Computed values

- C1 N1 V1 Zr1 (#123): DFT (LDA) (remark: doubtful) density of states within about 0.2 eV of the Fermi level 0.623 states/eV per atom, mean Fermi velocity 4.366 10⁵ m/s
- Al1 In2 N4 Sb1 (#82): SevenNet-l3i5 (machine-learned potential) (remark: doubtful: the cell is unstable against strain in DFT) bulk modulus 124 GPa